formula & method & nearest-neighbour Os–Os spacing (minimum) [Å] \\
\hline
(21$\bar{3}$2) twin grain boundary in hcp osmium & r²SCAN & 2.49 \\